Ga4RhRu5Mn2 (Cm, monoclinic), (010) in-plane biaxial strain of +3%; DFT-PBEsol (remark: not the ground state); cell volume per atom 14 Å³ per atom